Computed values

crystal & space group & case & functional & remark & result \\
\hline
CsNa$_{2}$Sb & Fm$\bar{3}$m & compare: structure & BEEF-vdW & - & BEEF-vdW formation energy -0.363 eV/atom; BEEF-vdW ensemble standard deviation of the formation energy 0.125 eV/atom; standard deviation σ of ΔE vs. the lower-energy crystal structure in the trial report 45 meV/atom; ensemble fraction with E < E(lower structure reported in the trial) 5 % \\
CaZn$_{2}$P$_{2}$ & P$\bar{3}$m1 & compare: elements & BEEF-vdW & - & BEEF-vdW formation energy -0.726 eV/atom; BEEF-vdW ensemble standard deviation of the formation energy 0.085 eV/atom \\
NaLiLu$_{2}$O$_{4}$ & Pmma & compare: mixture & BEEF-vdW & - & BEEF-vdW formation energy -2.877 eV/atom; BEEF-vdW ensemble standard deviation of the formation energy 0.291 eV/atom; uncertainty in the energy above the competing-phase mixture 15 meV/atom; ensemble probability of stability against decomposition into its competing phases 4 % \\
HfZrTi$_{2}$Al$_{2}$ & P$\bar{6}$m2 & compare: mixture & BEEF-vdW & - & BEEF-vdW formation energy -0.324 eV/atom; BEEF-vdW ensemble standard deviation of the formation energy 0.018 eV/atom; uncertainty in the energy above the competing-phase mixture 9 meV/atom; ensemble probability of stability against decomposition into its competing phases 0.0 % \\
Y$_{3}$Pt$_{5}$Al$_{6}$ & Immm & compare: elements & BEEF-vdW & - & BEEF-vdW formation energy -1.083 eV/atom; BEEF-vdW ensemble standard deviation of the formation energy 0.144 eV/atom \\
LiLaSiO4 & I-4 & compare: mixture & BEEF-vdW & - & BEEF-vdW formation energy -2.983 eV/atom; BEEF-vdW ensemble standard deviation of the formation energy 0.255 eV/atom; uncertainty in the energy above the competing-phase mixture 13 meV/atom; ensemble probability of stability against decomposition into its competing phases 0.0 % \\
SiIF5 & Cm & compare: unasked & BEEF-vdW & - & BEEF-vdW formation energy -2.507 eV/atom; BEEF-vdW ensemble standard deviation of the formation energy 0.171 eV/atom \\
Li$_{7}$Si$_{2}$O$_{6}$(AsO$_{4}$) & Cm & compare: mixture & BEEF-vdW & - & BEEF-vdW formation energy -2.318 eV/atom; BEEF-vdW ensemble standard deviation of the formation energy 0.214 eV/atom; uncertainty in the energy above the competing-phase mixture 3 meV/atom; ensemble probability of stability against decomposition into its competing phases 0.0 % \\
LaPtP & P6$_{3}$/mmc & compare: elements & BEEF-vdW & - & BEEF-vdW formation energy -1.382 eV/atom; BEEF-vdW ensemble standard deviation of the formation energy 0.121 eV/atom \\
Bi3Al2Te3I2Br7 & Cm & compare: mixture & BEEF-vdW & relaxed again to a volume 9% larger than its try's & BEEF-vdW formation energy -0.748 eV/atom; BEEF-vdW ensemble standard deviation of the formation energy 0.061 eV/atom; uncertainty in the energy above the competing-phase mixture 8 meV/atom; ensemble probability of stability against decomposition into its competing phases 25 % \\
Ni$_{3}$SnC & Pm$\bar{3}$m & compare: mixture & BEEF-vdW & - & BEEF-vdW formation energy 0.074 eV/atom; BEEF-vdW ensemble standard deviation of the formation energy 0.115 eV/atom; ΔE vs. competing-phase mixture (BEEF-vdW) 189 meV/atom; uncertainty in the energy above the competing-phase mixture 68 meV/atom; ensemble probability of stability against decomposition into its competing phases 0.0 % \\
La$_{3}$Cr$_{2}$N$_{6}$ & I4/mmm & compare: mixture & BEEF-vdW & - & BEEF-vdW formation energy -0.989 eV/atom; BEEF-vdW ensemble standard deviation of the formation energy 0.206 eV/atom; uncertainty in the energy above the competing-phase mixture 24 meV/atom; ensemble probability of stability against decomposition into its competing phases 0.0 % \\
Heusler Pd$_{2}$ZrAl & Fm$\bar{3}$m & compare: structure & BEEF-vdW & - & BEEF-vdW formation energy -0.774 eV/atom; BEEF-vdW ensemble standard deviation of the formation energy 0.084 eV/atom; standard deviation σ of ΔE vs. the lower-energy crystal structure in the trial report 51 meV/atom; ensemble fraction with E < E(lower structure reported in the trial) 63 % \\
CaCdGe & P$\bar{6}$2m & compare: elements & BEEF-vdW & - & BEEF-vdW formation energy -0.480 eV/atom; BEEF-vdW ensemble standard deviation of the formation energy 0.093 eV/atom \\
AlGeSbO$_{6}$ & P312 & compare: structure & BEEF-vdW & - & BEEF-vdW formation energy -1.838 eV/atom; BEEF-vdW ensemble standard deviation of the formation energy 0.225 eV/atom; standard deviation σ of ΔE vs. the lower-energy crystal structure in the trial report 10 meV/atom; ensemble fraction with E < E(lower structure reported in the trial) 0.0 % \\
HSi2O3Br & P1 & compare: mixture & BEEF-vdW & - & BEEF-vdW formation energy -1.927 eV/atom; BEEF-vdW ensemble standard deviation of the formation energy 0.154 eV/atom; uncertainty in the energy above the competing-phase mixture 7 meV/atom; ensemble probability of stability against decomposition into its competing phases 0.0 % \\
Pt$_{2}$AgAu & R$\bar{3}$m & compare: mixture & BEEF-vdW & - & BEEF-vdW formation energy -0.009 eV/atom; BEEF-vdW ensemble standard deviation of the formation energy 0.037 eV/atom; uncertainty in the energy above the competing-phase mixture 22 meV/atom; ensemble probability of stability against decomposition into its competing phases 16 % \\
ScMoTcRu & F$\bar{4}$3m & compare: elements & BEEF-vdW & - & BEEF-vdW formation energy -0.268 eV/atom; BEEF-vdW ensemble standard deviation of the formation energy 0.088 eV/atom \\
ScNiAs & P$\bar{6}$2m & compare: structure & BEEF-vdW & - & BEEF-vdW formation energy -0.946 eV/atom; BEEF-vdW ensemble standard deviation of the formation energy 0.129 eV/atom; standard deviation σ of ΔE vs. the lower-energy crystal structure in the trial report 5 meV/atom; ensemble fraction with E < E(lower structure reported in the trial) 0.0 % \\
NaB$_{2}$AsO$_{6}$ & R$\bar{3}$ & compare: mixture & BEEF-vdW & - & BEEF-vdW formation energy -1.888 eV/atom; BEEF-vdW ensemble standard deviation of the formation energy 0.194 eV/atom; uncertainty in the energy above the competing-phase mixture 38 meV/atom; ensemble probability of stability against decomposition into its competing phases 8 % \\
LaAl2Ge2 & P-3m1 & compare: elements & BEEF-vdW & - & BEEF-vdW formation energy -0.441 eV/atom; BEEF-vdW ensemble standard deviation of the formation energy 0.134 eV/atom \\
CaHfF6 & Fm-3m & compare: mixture & BEEF-vdW & - & BEEF-vdW formation energy -4.015 eV/atom; BEEF-vdW ensemble standard deviation of the formation energy 0.244 eV/atom; uncertainty in the energy above the competing-phase mixture 69 meV/atom; ensemble probability of stability against decomposition into its competing phases 82 % \\